Computed values

| formula | case | functional | remark | core-level C 1s binding energy (from the Fermi level, calibrated to one measured line) [eV] |
|---|---|---|---|---|
| bare (0001)-oriented ruthenium surface | C atom (in C2H5S; bonded to 2 H, C and S) of the adsorbed product of the step EtSH → SEt* + H* (EtSH dissociates at a bond to H), coverage 0.99 × 10¹⁴ cm⁻² | RPBE ΔSCF on r²SCAN+rVV10 geometries | its lab check passed, but had no case like this; the product may have lower forms | 284.94 |